{"compound": "amorphous multicomponent oxide with In, Ga and Zn cations in a mole ratio of 2:1:3", "system": "Ga atom (neighbours O at 1.82, 1.85 and 1.87 Å; H at 1.59 Å; nearest metal Zn at 3.03 Å; 1.59 Å from the defect) at an O vacancy holding one H (charge -1; as H on metal; the missing O was bonded to 1 In, 1 Ga and 2 Zn; nearest metals In at 1.9 Å, Ga at 1.9 Å, Zn at 2.4 Å, Zn at 2.4 Å and Zn at 3.4 Å)", "method": "LAK on r2SCAN geometries", "remark": "such values missed their lab check; a learned potential made the glass; it may ionize in a larger cell; metals trap two of the electrons, and in HSE06 such forms are almost never as stable as charge +1", "⁷¹Ga NMR quadrupolar coupling parameter C_Q [MHz]": 13.6, "asymmetry parameter of the nuclear quadrupole interaction": 0.66}